First-principles data

dimerized Ge(100)-(2×1) surface saturated with one H atom per dimer atom, inhibitor layer of (dimethylamino)trimethylsilane (bound by SiMe3(NMe2) + H* → SiC3H9* + C2H7N), 1.28 nm² cell by r2SCAN+rVV10 (remark: this method missed its lab check on layers' densities and losses; this layer may not form) -> reaction energy per molecule for raising the grafting density from 0 to 0.8 nm⁻² -0.10 eV, reaction energy per molecule for raising the grafting density from 0.8 to 1.6 nm⁻² -0.13 eV, reaction energy per molecule for raising the grafting density from 1.6 to 2.3 nm⁻² 0.16 eV
amorphous Al2O3 with 7.2 OH per nm², inhibitor layer of butylamine (bound by BuNH2 + OH* → C4H10N* + H2O), 1.11 nm² cell by r2SCAN+rVV10 (remark: this method missed its lab check on layers' densities and losses; one patch of a glass that a learned potential made; some protons have moved; the full layer is unfavourable at 200 °C and 100 Pa; the slab has a lower form) -> reaction energy per molecule for raising the grafting density from 2.7 to 3.6 nm⁻² 0.32 eV, reaction energy per molecule for raising the grafting density from 3.6 to 4.5 nm⁻² 0.60 eV